Simulation summary

[PW91] tetragonal YC2 [I4/mmm, #139], -2% [001] uniaxial strain: density of states within about 0.2 eV of the Fermi level = 0.250 states/eV per atom, mean Fermi velocity = 9.495 10⁵ m/s, energy relative to the unstrained cell = 8.757 meV/atom, uniaxial stress, positive in tension = -10.45 GPa
[PW91] OsSe2 [P42/mnm, #136]: density of states within about 0.2 eV of the Fermi level = 0.364 states/eV per atom
[AM05] alpha-Ti [P63/mmc], at 4.5 GPa: density of states within about 0.2 eV of the Fermi level = 1.023 states/eV per atom
[LAK] In3Sb2As [P3m1] (remark: doubtful): density of states within about 0.2 eV of the Fermi level = 0.012 states/eV per atom
[LDA] GaAl2PN2 [P3m1, #156]: density of states within about 0.2 eV of the Fermi level = 0.095 states/eV per atom
[PBEsol] NiAs-type NiTe [P63/mmc, #194]: density of states within about 0.2 eV of the Fermi level = 0.597 states/eV per atom, mean Fermi velocity = 4.909 10⁵ m/s, shear modulus (Hill average) = 39.09 GPa, Young's modulus (Hill average) = 105.7 GPa, elastic constant C11 = 182.3 GPa, elastic constant C12 = 100.9 GPa
[PBEsol] niggliite (PtSn): density of states within about 0.2 eV of the Fermi level = 0.366 states/eV per atom, mean Fermi velocity = 9.672 10⁵ m/s, shear modulus (Hill average) = 47.68 GPa, Young's modulus (Hill average) = 129.1 GPa, elastic constant C11 = 186.5 GPa, elastic constant C12 = 136.3 GPa
[PBE] Cu3Au-type AuAg3: density of states within about 0.2 eV of the Fermi level = 0.312 states/eV per atom
[r²SCAN] fcc NbH2: density of states within about 0.2 eV of the Fermi level = 0.318 states/eV per atom, mean Fermi velocity = 5.662 10⁵ m/s, Drude plasma energy (mean over directions) = 6.053 eV, resistivity times mean free path, ρλ (mean over directions) = 8.162 10⁻¹⁶ Ω m²
[PBEsol] W4Ti [R-3m, #166]: density of states within about 0.2 eV of the Fermi level = 0.441 states/eV per atom, shear modulus (Hill average) = 118.2 GPa, Young's modulus (Hill average) = 310.3 GPa, elastic constant C11 = 429.9 GPa, elastic constant C12 = 200.9 GPa, elastic constant C13 = 204.9 GPa
[PBE] TiRhCoAl [P4mm]: density of states within about 0.2 eV of the Fermi level = 0.656 states/eV per atom, mean Fermi velocity = 2.606 10⁵ m/s
[rev-vdW-DF2] Heusler ScPd2Ga: density of states within about 0.2 eV of the Fermi level = 0.492 states/eV per atom, mean Fermi velocity = 6.300 10⁵ m/s
[PBE] Heusler LiPd2Ge [Fm-3m, #225]: density of states within about 0.2 eV of the Fermi level = 0.461 states/eV per atom, mean Fermi velocity = 6.975 10⁵ m/s
[RPBE] Cu3Au-type ScPt3, +3% [001] uniaxial strain: density of states within about 0.2 eV of the Fermi level = 0.679 states/eV per atom, mean Fermi velocity = 3.861 10⁵ m/s
[r²SCAN] NbW2CN2 [P-6m2, #187]: density of states within about 0.2 eV of the Fermi level = 0.285 states/eV per atom, shear modulus (Hill average) = 250.4 GPa, Young's modulus (Hill average) = 616.0 GPa, elastic constant C11 = 704.5 GPa, elastic constant C12 = 201.0 GPa, elastic constant C13 = 190.9 GPa
[PBEsol] Pt2Ga3 [P-3m1, #164], lattice fixed to that of Pt2Cu3: density of states within about 0.2 eV of the Fermi level = 0.212 states/eV per atom, Drude plasma energy (mean over directions) = 5.680 eV, Drude plasma energy (in the basal plane) = 6.199 eV, Drude plasma energy (along c) = 4.465 eV, resistivity times mean free path, ρλ (mean over directions) = 14.42 10⁻¹⁶ Ω m², resistivity times mean free path, ρλ (in the basal plane) = 12.36 10⁻¹⁶ Ω m²
[r²SCAN] TaNb2C3 [P-3m1, #164]: density of states within about 0.2 eV of the Fermi level = 0.309 states/eV per atom, shear modulus (Hill average) = 216.3 GPa, Young's modulus (Hill average) = 529.6 GPa, elastic constant C11 = 596.1 GPa, elastic constant C12 = 165.9 GPa, elastic constant C13 = 198.7 GPa
[PBE] Hf2TaC2N [P-3m1, #164]: density of states within about 0.2 eV of the Fermi level = 0.245 states/eV per atom
[PBE] TaN [P-62m], +4.5% shear strain between [11-20] and [1-100]: density of states within about 0.2 eV of the Fermi level = 0.099 states/eV per atom, energy relative to the unstrained cell = 12.01 meV/atom, shear stress = 7.488 GPa
[vdW-DF2] L12 AuCu3, P = 4 GPa: density of states within about 0.2 eV of the Fermi level = 0.290 states/eV per atom
[r²SCAN] NiCoSi2 [P4/mmm], on the lattice of RuCoSi2: density of states within about 0.2 eV of the Fermi level = 0.587 states/eV per atom, mean Fermi velocity = 3.821 10⁵ m/s
[PBEsol] Ag [Fm-3m], -1% biaxial strain in the (001) plane: density of states within about 0.2 eV of the Fermi level = 0.262 states/eV per atom, mean Fermi velocity = 14.18 10⁵ m/s, Drude plasma energy (mean over directions) = 9.211 eV, Drude plasma energy (in the basal plane) = 9.209 eV, Drude plasma energy (along c) = 9.216 eV, resistivity times mean free path, ρλ (mean over directions) = 8.356 10⁻¹⁶ Ω m² [experimental value: unstrained Ag (Fm-3m): plasma energy = 9 eV (approximate, Drude plasma energy), plasma energy = 9.12 eV (Drude model), plasma energy = 9.01 eV]
[r²SCAN] 1T-LiTiS2 [P-3m1, #164], biaxially strained by +1.6% in the (11-20) plane: density of states within about 0.2 eV of the Fermi level = 0.549 states/eV per atom, mean Fermi velocity = 3.491 10⁵ m/s, Drude plasma energy (mean over directions) = 3.646 eV, resistivity times mean free path, ρλ (mean over directions) = 15.11 10⁻¹⁶ Ω m², energy relative to the unstrained cell = 3.871 meV/atom, mean in-plane stress, positive in tension = 2.347 GPa
[r²SCAN] BaAu2 [P6/mmm, #191], biaxially strained by -0.5% in the (10-10) plane: density of states within about 0.2 eV of the Fermi level = 0.317 states/eV per atom, mean Fermi velocity = 6.273 10⁵ m/s, Drude plasma energy (mean over directions) = 4.161 eV, resistivity times mean free path, ρλ (mean over directions) = 24.53 10⁻¹⁶ Ω m², energy relative to the unstrained cell = 0.260 meV/atom, mean in-plane stress, positive in tension = -0.289 GPa